compound & space group & case & theory & result \\
\hline
Mn3ZnC2 & P63/mmc & neutral C-on-Zn antisite, 48-atom cell, from the pure elements & MACE-MPA-0 (machine-learned potential) & formation energy E_f 2.82 eV \\
Ni3Sn-type La3Al (0001) surface & - & 8.1 Å film & SevenNet-0 (machine-learned potential) & surface energy 0.48 J m-2 \\